Calculated properties

When the (001) surface of ZrTiSn (I4/mmm) (7.8 Å film) is calculated with r2SCAN, the surface energy is 1.4 J/m^2. We ran r2SCAN on Pd substituting for Rh in SrRhAuGa2 (Cmme) (1 in 6) (remark: doubtful) and found that its substitution energy is 0.0 eV. We ran PBEsol on tetragonal Eu2Rh2Al8Si3Ge (I4mm) and found that its theoretical density is 5.167 g/cm^3, its average distance from each atom to its closest neighbor is 2.539 Å, its lattice constant a is 5.875 Å, its c-axis length is 16.43 Å, its mean bond length at the Si site for 5-fold coordination is 2.536 Å and its mean bond length at the Ge site for 5-fold coordination is 2.567 Å. We ran rev-vdW-DF2 on rhombohedral Pt3PdSe8 (R-3m) and found that its mean atomic volume is 23 Å³/atom. We ran PBEsol on tetragonal Au2In(101) surface (I4/mcm) (9.1 Å thin film) and found that its near-Fermi-level density of states (DOS, window half-width ≈ 0.2 eV) is 0.372 states/eV per atom. We ran r2SCAN on an iodine dopant on a selenium site (site 3 of 5) in triclinic Ti3Se5 (P-1) (1-in-20 replacement) and found that its substitution energy is 1.0 eV. We ran TPSS on a neutral silicon antisite on the tin site in monoclinic SnGe5Si2 (Pm) (vs. pure elements, 32 atoms/cell) (remark: doubtful: it includes the strain energy of another functional's geometry) and found that its defect formation energy is -0.5 eV. We ran PBEsol on the (010) surface of SrRhZn (Pnma) (9.0 Å film) and found that its surface energy is 0.9 J/m^2. We ran r2SCAN on MnFe2PtNi2 (P4mm) (remark: not the ground state; doubtful: it includes the strain energy of another functional's geometry) and found that its ΔH_f is -0.2 eV/atom. We ran PBEsol on a neutral N vacancy (site 2 of 3) in Hf2MoN3 (P-6m2) (48-atom cell, from the pure elements) and found that its defect formation energy is 1.1 eV. When a ruthenium dopant on a vanadium site in trigonal CV2 (P-3m1) (1-in-18 replacement) is calculated with r2SCAN, the substitution energy is 1.0 eV. When a (110) film of RuCuZn2 (about 8 Å thick, with Pd for the outermost Cu) is calculated with r2SCAN, the E_vac − E_F is 4.8 eV. When an iron dopant on a copper site in cubic Mg2NiCu (Fm-3m) (1-in-8 replacement) is calculated with MACE-MPA-0 (machine-learned potential), the substitution energy is 1.1 eV. When monoclinic ScNb2O6 (P21/c) is calculated with r2SCAN, the mean atomic volume is 12 Å³/atom. When a palladium dopant on a zirconium site in CdI2-type ZrTe2 (1-in-9 replacement) is calculated with TM, the near-Fermi-level density of states (DOS, window half-width ≈ 0.4 eV) is 0.356 states/eV per atom. We ran HSE06 on orthorhombic Hf2AlSi2(100) surface (Immm) (3.8 Å thin film) (remark: doubtful: the cells may differ in a second way, such as a distortion that only some of them made, so their differences needn't come from the stated change) and found that its E_vac − E_F is 4.5 eV. We ran HSE06 on Mg3SnSTeSe2 (Cm) and found that its calculated energy band gap is 1.0 eV. We ran B3LYP on a nitrogen dopant on an oxygen site (2-fold site) in tetragonal Ca3Ga2O6 (I4/mmm) (4.17% N-doped) and found that its calculated largest E_g near the Fermi energy is 2.485 eV, its calculated energy gap between occupied and unoccupied states is 2.485 eV, its total magnetic moment per cell is 1 μB and its maximum atom-resolved spin moment is 0.657 μB. Experimentally, undoped MgSiO3 (enstatite, Pbca) has a band gap of 8.8 eV (300 K, normal-incidence specular reflectance). When a boron dopant on a silicon site in post-perovskite MgSiO3 (1-in-12 replacement) is calculated with HSE06, the calculated largest E_g near the Fermi energy is 5.007 eV, the calculated energy gap between occupied and unoccupied states is 1.612 eV, the total magnetic moment per cell is 1 μB and the maximum atom-resolved spin moment is 0.582 μB. We ran PBEsol on monoclinic CuWO4(001) surface (P21/c) (10.5 Å thin film) (remark: not the ground state; doubtful: two programs disagree under PBEsol) and found that its net magnetic moment μ is 0.2 Bohr magnetons per atom. We ran MS-B86bl on trigonal LaNiIn (P31m) and found that its near-Fermi-level density of states (DOS, window half-width ≈ 0.4 eV) is 0.707 states/eV per atom. When rhombohedral PdZnF6(11-20) surface (R-3) (10.0 Å thin film) is calculated with HISS, the E_vac − E_VBM is 11.4 eV. When cubic Cd4TeSe3 (P-43m) is calculated with SevenNet-0 (machine-learned potential), the ω_max(Γ) of the simulation cell is 160.3 1/cm and the E_mix (ref. CdSe and CdTe, both F-43m) is 7.321 meV/atom. We ran r2SCAN on a neutral vacancy on the lanthanum sublattice (site 4 of 5) in tetragonal La14YAl (P4/mmm) (calculated in a cell of 32 atoms) and found that its near-Fermi-level density of states (DOS, window half-width ≈ 0.4 eV) is 1.442 states/eV per atom.